{"formula": "tetragonal Sc4Au6CuAg", "sg": "I4mm, no. 107", "xc": "SCAN", "N(E) within ~0.4 eV of EF [states/eV per atom]": 0.325}
{"formula": "orthorhombic Ti2NbAl9", "sg": "Fmmm, no. 69", "xc": "PBEsol", "N(E) within ~0.4 eV of EF [states/eV per atom]": 0.360, "G_VRH [GPa]": 99.70, "Hill-averaged Young's modulus [GPa]": 233.8, "ν_VRH": 0.172, "polycrystalline longitudinal elastic wave velocity vl [km/s]": 8.114, "polycrystalline transverse sound velocity [km/s]": 5.104}
{"formula": "TiMo3S2Se6", "sg": "P3m1", "case": "-1.5% biaxial strain in the (0001) plane", "xc": "rVV10", "N(E) within ~0.4 eV of EF [states/eV per atom]": 0.186, "strain-induced change in total energy [meV atom⁻¹]": 5.912, "average in-plane normal stress (+ tensile, − compressive) [GPa]": -3.035}
{"formula": "hexagonal TiVB4", "sg": "P6/mmm, no. 191", "case": "2 + 2 superlattice", "xc": "r2SCAN", "N(E) within ~0.4 eV of EF [states/eV per atom]": 0.272}
{"formula": "tetragonal Cd3HgTl4Cl4", "sg": "I-42m, no. 121", "case": "+2.4% biaxial strain in the (001) plane, other dimensions held", "xc": "r2SCAN", "remark": "doubtful", "N(E) within ~0.4 eV of EF [states/eV per atom]": 0.090}
{"formula": "hexagonal Ti2Se3Te", "sg": "P-6m2, no. 187", "xc": "rVV10", "N(E) within ~0.4 eV of EF [states/eV per atom]": 0.693}
{"formula": "tetragonal Sc6CoNi3Zn2", "sg": "I4mm, no. 107", "case": "-0.8% biaxial strain in the (001) plane", "xc": "TM", "N(E) within ~0.4 eV of EF [states/eV per atom]": 0.687}
{"formula": "tetragonal W3MoGeSi7", "sg": "P4mm, no. 99", "xc": "r2SCAN", "N(E) within ~0.4 eV of EF [states/eV per atom]": 0.097}
{"formula": "monoclinic Y4PSbBi2", "sg": "P2/m, no. 10", "xc": "r²SCAN+D3(BJ)", "N(E) within ~0.4 eV of EF [states/eV per atom]": 0.150}
{"formula": "monoclinic CuAgS", "sg": "C2/m, no. 12", "xc": "rVV10", "N(E) within ~0.4 eV of EF [states/eV per atom]": 0.192, "largest normal-mode wavenumber at the simulation cell's Brillouin-zone center [cm^-1]": 255.7}
{"formula": "HfFe2Pd9", "sg": "P-3m1", "xc": "vdW-DF-cx", "remark": "not the ground state", "N(E) within ~0.4 eV of EF [states/eV per atom]": 0.866, "spin polarisation of the electronic states near the Fermi level [%]": -40.12, "maximum local spin moment [μB]": 3.332}
{"formula": "triclinic IrGeSe4", "sg": "P-1, no. 2", "xc": "r²SCAN+D3(BJ)", "N(E) within ~0.4 eV of EF [states/eV per atom]": 0.592, "largest normal-mode wavenumber at the simulation cell's Brillouin-zone center [cm^-1]": 233.6}